formula; space group; system; functional; remark; result
VMoSi; P-62m; (10-10) surface, 5.7 Å film; r2SCAN; -; surface energy 2.63 J m-2
HKPd (100) surface; Cmcm; 5.4 Å thick film; r2SCAN+SOC; doubtful: it includes the strain energy of another functional's geometry; surface energy 0.31 J m-2
MoSe5Te3VW2; Pm; -; r2SCAN+D3(BJ); -; average volume per atom 22.4 Å^3/atom
Co7Ta6 mu phase; -; Ni substituting for Co (6-fold site), 1/28 substitution; HSE06; -; substitution energy -0.84 eV
Cd3I3P; Pm; Si substituting for P, 1/4 substitution; PET-OMat-S (machine-learned potential); -; substitution energy 1.55 eV
Al3Sc4Ti; P4/mmm; -; LDA; -; "DOS within ~0.4 eV of E_F 0.875 states/eV per atom; spin polarization near the Fermi level 6.38 %; maximum atom-resolved spin moment 1.558 Bohr magnetons"
CuIn (10-10) surface; P6/mmm; 10.7 Å thick film; PBEsol; -; electron work function 4.39 eV
Br6GeRbSb; P312; -; HSE06; -; "unit cell dimension a 7.277 Å; unit cell dimension c 7.716 Å"